{"formula": "Sn2SeS3", "case": "2D form", "xc": "HSE06@PBE", "ionization energy [eV]": 7.0}
{"formula": "Au3Li", "sg": "Pm-3m", "xc": "DFT (PBE)", "remark": "doubtful", "density of states within about 0.2 eV of the Fermi level [states/eV per atom]": 0.257}
{"formula": "MnCl2", "sg": "Ccce", "case": "In substituting for Mn, 1 in 8", "xc": "PBE+D3(BJ)", "lattice constant a [Å]": 5.502, "lattice constant b [Å]": 5.503, "lattice constant c [Å]": 10.26, "mean distance from the doped site to its 4 nearest neighbours [Å]": 2.597, "change in volume per atom [%]": 3.843}
{"formula": "Zr3Hf3C2N2", "sg": "P1", "case": "neutral Zr vacancy defect (v_Zr) (next to 3 C), periodic cell with 30 atoms", "xc": "DFT-LDA", "density of states within about 0.4 eV of the Fermi level [states/eV per atom]": 0.463}
{"formula": "Sc2Se3(010) surface", "sg": "Pnma", "case": "5.7 Å slab", "xc": "PW91", "ionization energy [eV]": 5.8}
{"formula": "HgMgO2(11-20) surface", "sg": "P3m1", "case": "5.1 Å slab", "xc": "DFT (PBE)", "remark": "doubtful: it includes the strain energy of another functional's geometry", "surface energy [J/m2]": 0.9}
{"formula": "SnSTe", "sg": "P3m1", "case": "2D form, layer number N = 1", "xc": "PBE+D3(BJ)", "energy of formation [eV/atom]": -0.1}
{"formula": "Ga2NP(11-20) surface", "sg": "P3m1", "case": "7.1 Å slab", "xc": "PW91", "ionization energy [eV]": 5.4}
{"formula": "Al2PAs(11-20) surface", "sg": "R3m", "case": "7.9 Å slab", "xc": "PET-OMat-S (machine-learned potential)", "surface energy [J/m2]": 0.8}
{"formula": "ZrN(10-10) surface", "sg": "P6_3/mmc", "case": "8.2 Å slab", "xc": "DFT (PBEsol)", "density of states within about 0.2 eV of the Fermi level [states/eV per atom]": 0.383}
{"formula": "In4Cu(110) surface", "sg": "Ccce", "case": "8.2 Å slab", "xc": "DFT-LDA", "remark": "doubtful", "density of states within about 0.2 eV of the Fermi level [states/eV per atom]": 0.480}
{"formula": "Ti5ZrN6(010) surface", "sg": "C2/m", "case": "4.6 Å slab", "xc": "DFT-LDA", "remark": "doubtful: it includes the strain energy of another functional's geometry", "surface energy [J/m2]": 3.4}
{"formula": "Ga2InAl3Te4S4", "sg": "Pm", "xc": "r2SCAN meta-GGA", "remark": "doubtful: it includes the strain energy of another functional's geometry", "energy of formation [eV/atom]": -0.6}
{"formula": "Co2GeSi", "sg": "P2_1", "xc": "DFT (PBE)", "volume [Å³/atom]": 12}
{"formula": "BiInPBr", "case": "S-for-Br substitution (S_Br) in a sheet, biaxial strain ε_∥ = +2%, S doping level 11.1%", "xc": "DFT (PBEsol)", "remark": "doubtful", "net spin moment of the cell [μB]": 0.454, "largest spin moment on one atom [μB]": 0.038}
{"formula": "AlBN2", "sg": "P3m1", "case": "(11-20) surface, 8.6 Å film", "xc": "PET-OMAD-S (machine-learned potential)", "surface energy [J/m2]": 1.0}